First-principles data

Q: What does DFT-PBEsol give for tetragonal ordered PbS0.6Te0.4 (I-4m2)?
A: The calculated band gap E_g is 0.54 eV.

Q: What does non-SCC DFTB (tight binding) give for w-BN (P6_3mc) ((11-20) plane strained biaxially by +2%, remaining dimensions unchanged)?
A: The calculated band gap E_g is 8.17 eV.
When unstrained BN (hexagonal, P63/mmc) is measured, the band gap is 6.4 eV (approximate).

Q: What does GW (G0W0 from PBE) give for ScAlBN3 (P3m1) (on the lattice of GaAlBN3)?
A: The calculated band gap E_g is 3.90 eV.

Q: What does DFT-PBE give for rhombohedral ordered Mg0.5Zn0.5SnO3 (R3)?
A: The calculated band gap E_g is 2.18 eV.

Task: estimate the PET-OMat-S+D3(BJ) (machine-learned potential) result for cubic ordered MgTe0.75Se0.25 (P-43m) (remark: without LO-TO splitting).
Answer: ω_max(Γ) 294 cm⁻¹

Q: What does DFT (LDA) give for monoclinic W2HfTaN4 (Cm)?
A: The atomic volume is 10.3 Å³/atom.

Q: What does r2SCAN+rVV10 give for monoclinic ordered Sn0.5Ge0.5S0.25Se0.75 (Pm)?
A: The a is 9.070 Å, the lattice parameter b is 3.916 Å, the unit-cell edge length c is 11.17 Å, the calculated density is 5.454 g cm⁻³, the nearest-neighbor distance averaged over all atoms is 2.581 Å and the conventional unit-cell parameter β is 90.07 deg.

Q: What does rigid-ion Morse (force field) give for B3 ZnO (+1.6% uniaxial deformation along [111], cell otherwise fixed)?
A: The ΔE vs. the undeformed cell is 2.258 meV atom⁻¹ and the σ_uniaxial (tensile > 0) is 3.861 GPa.

Q: What does PET-OMAD-S (machine-learned potential) give for orthorhombic ordered Al0.5Ga0.5As0.5P0.5 (Pmm2) (-2.4% equibiaxial strain in (010))?
A: The ΔE vs. the undeformed cell is 11.90 meV atom⁻¹ and the mean in-plane stress σ_∥ (positive = tensile) is -3.726 GPa.

Task: estimate the r2SCAN+rVV10 result for orthorhombic PtLa (Cmcm).
Answer: density of states within about 0.2 eV of the Fermi energy 0.691 states/eV per atom and ⟨v_F⟩ 5.665 10⁵ m/s

Q: What does r2SCAN+D3(BJ)-ATM give for Al4B4N4As3P (P-6m2)?
A: The minimum optical phonon frequency ω_min at the Γ point (imaginary modes negative) is 27.19 cm⁻¹.

Q: What does AM05 give for cubic AlCuCo (F-43m)?
A: The density of states within about 0.2 eV of the Fermi energy is 0.842 states/eV per atom and the ⟨v_F⟩ is 3.040 10⁵ m/s.